Simulation summary

| Formula | Symmetry | Functional | Remark | Result |
|---|---|---|---|---|
| AgAlTe2(101)/Ca2PI(0001) heterointerface | - | r²SCAN+rVV10 with HSE06 band edges | - | valence offset (film less substrate) 0.332 eV; conduction offset (film less substrate) -0.0305 eV |
| film of NdHg(110) on AlSb(110) | - | r²SCAN+rVV10 | this method failed a lab check: work of separation | work of separation 1.46 J/m² |
| Im-3m Na(100) on Fm-3m KCl(100) | - | r²SCAN+rVV10 | this method failed a lab check: work of separation | work of separation 0.155 J/m² |
| film of SnSe(100) [Pnma] on La4Ti3O12(0001) | - | r²SCAN+rVV10 | - | work of separation 0.603 J/m²; shortest distance across 2.28 Å; interface dipole 1.04 eV |
| film of Si3Ge(110) [diamond structure (100)] on BaO2(001) | - | r²SCAN+rVV10 | - | work of separation 1.89 J/m²; shortest distance across 1.55 Å; interface dipole 0.374 eV |
| film of BaTe2(112) on Si(111) | - | r²SCAN+rVV10 | - | shortest distance across 2.60 Å |
| film of PbS(100) on ZnSnAs2(100) | - | r²SCAN+rVV10 | - | work of separation 0.768 J/m²; shortest distance across 2.49 Å; interface dipole -0.810 eV |
| bilayer 1T′-MoTe2 | - | r²SCAN+rVV10 | this method failed a lab check: work of separation | work of separation 0.330 J/m² |
| Fm-3m Ag(100) on P213 RuSi(100) | - | r²SCAN+rVV10 with HSE06 band edges | this method failed a lab check: a barrier's change between two metals on one substrate | electron barrier 0.428 eV; hole barrier 0.268 eV |
| monolayer ZrSe3 on Pt(100) | - | r²SCAN+rVV10 | the sheet didn't stay whole | unrelaxed work of separation 2.09 J/m²; spacing 2.26 Å; work function of the contact 5.81 eV; change of vacuum level on adding the sheet -0.902 eV |
| interface of AlGaAs (Al content 43.75%) with Hg0.4375Mg0.5625S0.5625Se0.4375 (substrate: In0.6875Al0.3125P(110)) | - | HSE06 + SOC | this method failed a lab check: barrier for electrons | electron barrier from the first layer into the second -0.715 eV |
| CaC2O4 | Pmna | r²SCAN+rVV10 | - | work of adhesion to Ag(111) by r2SCAN+rVV10 0.36 J/m²; energy of the interface with Ag(111) by r2SCAN+rVV10 1.15 J/m²; wetting ratio with Ag(111) by r2SCAN+rVV10 0.15 |
| Fm-3m Rh2P(110) on P4mm PbTiO3(100), fit 2 | - | r²SCAN+rVV10 | - | shortest distance across 2.16 Å; interface dipole 0.845 eV |
| monolayer GaTe/Pt(100) interface | - | r²SCAN+rVV10 with HSE06 band edges | this method failed a lab check: a barrier's change between two contacts, against spectra | electron barrier 0.950 eV; hole barrier 1.17 eV |
| Fm-3m Cu(111) on Pmn21 Te2SO7(010) | - | r²SCAN+rVV10 | this method failed a lab check: work of separation | work of separation 0.179 J/m² |
| R-3m PtCoO2(0001) on Pbca HfO2(011) | - | r²SCAN+rVV10 | - | shortest distance across 1.97 Å; interface dipole 1.07 eV |